DFT-r2SCAN predicts that LaMnNi2 (space group P63/mmc) has a formation energy of -0.2 eV per atom.

DFT-r2SCAN gives Ti4Mo2Mn7 (space group R-3m) (no spin) a formation energy of 0.0 eV per atom.

r2SCAN+U+rVV10 predicts that Mn2HfSi2O9 (space group Cm, #8) has a formation energy of -2.8 eV per atom.

r2SCAN+rVV10 predicts that FeSc2RuTe6 (space group P4/mmm, #123) has a formation energy of -0.5 eV per atom.

DFT-r2SCAN predicts that CaPb(AsO4)2 (space group I-4m2, #119) has a formation energy of -1.6 eV per atom.

DFT-r2SCAN gives Ti6Ge (space group C2/m, #12) (no spin) a formation energy of -0.2 eV per atom.

DFT-r2SCAN gives LuScVFe3 (space group P6_3mc, #186) a formation energy of -0.1 eV per atom.

DFT-r2SCAN gives Sr2Os2O7 (space group Fd-3m, #227) a formation energy of -1.9 eV per atom.

DFT-r2SCAN gives SrCu4O3 (space group Cm) a formation energy of -1.1 eV per atom.

r2SCAN+U gives α-quartz silica (space group P3_121, #152) a formation energy of -3.1 eV per atom. Measurements on it find a formation enthalpy of -217.5 kcal/mol (α-quartz, rotating-bomb calorimetry).

DFT-r2SCAN predicts that Ta4N (space group P21/c) has a formation energy of -0.6 eV per atom.

DFT-r2SCAN predicts that NbCr2AlC2 (space group P63/mmc) has a formation energy of -0.3 eV per atom.

r2SCAN+rVV10 gives Ni2InSb3 (space group P3, #143) a formation energy of -0.2 eV per atom.

DFT-r2SCAN gives Cu3ScO3 (space group P2, #3) a formation energy of -1.6 eV per atom.

DFT-r2SCAN predicts that Ga2Mo3N6 (space group Cmcm, #63) has a formation energy of -0.5 eV per atom.

DFT-r2SCAN gives Ti2MnIr (space group Pm, #6) a formation energy of -0.5 eV per atom.

r2SCAN+rVV10 gives La4AsO2 (space group P3, #143) a formation energy of -2.2 eV per atom.

DFT-PBEsol gives Li2CoN (space group Immm, #71) a formation energy of -0.4 eV per atom.

DFT-r2SCAN predicts that Ca3WInAs5 (space group Cm, #8) has a formation energy of -0.8 eV per atom.

DFT-r2SCAN predicts that Ba2Mg3O5 (space group C2/m) has a formation energy of -2.8 eV per atom.

DFT-r2SCAN gives CaMgIn2O5 (space group Pbam) a formation energy of -2.4 eV per atom.

r2SCAN+U gives MoReO6 (space group P4/nmm, #129) a formation energy of -1.9 eV per atom.

DFT-r2SCAN gives Ti5Si2O (space group C2/c, #15) a formation energy of -1.2 eV per atom.

DFT-r2SCAN predicts that Nb4CrC4 (space group I4/m, #87) has a formation energy of -0.5 eV per atom.

r2SCAN+rVV10 gives BeAlAsTe (space group Pmn2_1, #31) a formation energy of -0.5 eV per atom.

DFT-r2SCAN gives Ba4CaGe (space group P4/nmm, #129) a formation energy of -0.4 eV per atom.

r2SCAN+U gives Y2Mg2O5 (space group P2_1/m, #11) (no spin) a formation energy of -3.5 eV per atom.

DFT-r2SCAN gives Mg2NbN3 (space group Ama2, #40) a formation energy of -1.1 eV per atom.

DFT-PBEsol predicts that PbZr2O2 (space group I4/mmm, #139) has a formation energy of -2.1 eV per atom.

r2SCAN+rVV10 gives Si2Se3 (space group R-3c, #167) a formation energy of -0.4 eV per atom.

r2SCAN+U gives NiBF6 (space group P-1, #2) a formation energy of -2.4 eV per atom.

r2SCAN+U gives FeCrO3 (space group C2/m, #12) a formation energy of -2.0 eV per atom.